DFT results

According to PET-OMat-S+D3(BJ) (machine-learned potential), C6H14O5 in C2 (at 3 GPa) (remark: without LO-TO splitting) has a top zone-centre optical mode of 3112 cm^-1.
According to hybrid DFT (HSE06), NiCo6Al in P4/mmm (remark: doubtful: it includes the strain energy of another functional's geometry) has a ΔH_f of -0.2 eV per atom.
According to rMS-RPBEl, Mg2SiO4 in P-3m1 has a harmonic mean of the directional hole effective masses of 3.411 m_0.
At the DFT (r2SCAN) level, Ba5LiZn4 in P4/mmm shows a bulk modulus of 18 GPa.
At the SevenNet-l3i5 (machine-learned potential) level, Ba2SrScO6 in Fm-3m (at 2 GPa) shows a volume of 17 Å³ per atom.
At the BLYP level, Cu3FeS4 in I-42m shows a net magnetic moment μ of 0.3 μB per atom.
At the rMGGAC level, FeV2InN in P4/mmm (on the lattice of FeCo2InN) shows a calculated band gap of 0.0 eV.
When Sc2O3 (cubic, Ia-3) is measured, the band gap is 6.0 eV. According to hybrid DFT (HSE06), B-type Sc2O3 has a calculated band gap of 5.3 eV.